DFT results

With r2SCAN on HSE06 geometries, we obtain for B_Al–C_N in wurtzite aluminium nitride (q = 0, S = 1/2, approximately C1 symmetry) a total spin-up minus spin-down population of the Al atoms of 0.14 electrons, a total spin-up minus spin-down population of the B atoms of -0.01 electrons, a total spin-up minus spin-down population of the C atoms of 0.61 electrons and a total spin-up minus spin-down population of the N atoms of 0.26 electrons.